{"compound": "YZnPO", "space_group": "R-3m", "method": "r²SCAN", "volume [Å³/atom]": 16}
{"compound": "CsFe2AsS", "space_group": "I4mm", "method": "r²SCAN", "net magnetic moment [μB/atom]": 0.0}